Calculated properties

Co2TeO6 (space group P-31m, No. 162) | r2SCAN | net spin moment 0.0 μB/atom
Ta2MoH2 (space group C2, No. 5) | r2SCAN | net spin moment 0.0 μB/atom
YNbO4 (yttrium orthoniobate) (space group P2/c, No. 13) | HSE06 | net spin moment 0.0 μB/atom
Ra2AuPb (space group Fm-3m, No. 225) | r2SCAN | net spin moment 0.2 μB/atom
LiCu2VS4 (space group P-42m, No. 111) | r2SCAN+rVV10 | net spin moment 0.0 μB/atom
Cs2NaGaAs2 (space group Ibam) | vdW-DF3-opt2 | net spin moment 0.0 μB/atom
PdAsP (space group P-1) | r2SCAN+rVV10 | net spin moment 0.0 μB/atom
SrSnGe2 (space group P4/mmm, No. 123) | PBEsol | net spin moment 0.0 μB/atom
Rb2(IO3)(NO3) (space group Cm, No. 8) | r2SCAN | net spin moment 0.0 μB/atom
Th3Sb4 (space group I-43d, No. 220) | r2SCAN | net spin moment 0.0 μB/atom
TeO2 (tellurium(IV) oxide) (space group P3121, No. 152) | r2SCAN+rVV10 | net spin moment 0.0 μB/atom
NaLi4InO4 (space group Pmmn, No. 59) | r2SCAN+rVV10 | net spin moment 0.0 μB/atom
Zn5Al (space group P63/mmc, No. 194) | r2SCAN | net spin moment 0.0 μB/atom
Ba2OSe (space group P4/nmm) | HSE06+D3 | net spin moment 0.0 μB/atom
Cu2Ga4Te7 (space group C2) | r2SCAN+rVV10 | net spin moment 0.0 μB/atom
CdInGaSe4 (space group I-4, No. 82) | r2SCAN | net spin moment 0.0 μB/atom
Pd2BiTe (space group P-6m2, No. 187) | r2SCAN | net spin moment 0.0 μB/atom
Li6BaZn2 (space group R-3m, No. 166) | r2SCAN | net spin moment 0.0 μB/atom
Cs2CaSnO4 (space group I-4, No. 82) | r2SCAN | net spin moment 0.0 μB/atom
VO(OH) (space group Cmc21) | r2SCAN+D4 | net spin moment 0.0 μB/atom
SrIrN (space group P4/mmm, No. 123) | rev-vdW-DF2 | net spin moment 0.0 μB/atom
K2Si4O9 (potassium tetrasilicate) (space group C2, No. 5) | r2SCAN | net spin moment 0.0 μB/atom
LaMg2Ga2 (space group I4/mmm) | r2SCAN | net spin moment 0.0 μB/atom
RbKWO4 (space group C2/m, No. 12) | r2SCAN+rVV10 | net spin moment 0.0 μB/atom
CoCuSi4 (space group P4/mmm, No. 123) | PBEsol | net spin moment 0.0 μB/atom
MnPd2Te (space group Fm-3m, No. 225) | r2SCAN | net spin moment 0.0 μB/atom
BeP (space group I4/mmm, No. 139) | r2SCAN | net spin moment 0.0 μB/atom
gamma2′-AuCd | r2SCAN | net spin moment 0.0 μB/atom
NaLi5Sb2 (space group P-4m2, No. 115) | r2SCAN | net spin moment 0.0 μB/atom
CaLaAl2Si2 (space group P-6m2, No. 187) | r2SCAN | net spin moment 0.0 μB/atom
Re2Os4AlB5 (space group P-6m2, No. 187) | r2SCAN | net spin moment 0.0 μB/atom
SiOSe (space group Cmc21, No. 36) | r2SCAN+rVV10 | net spin moment 0.0 μB/atom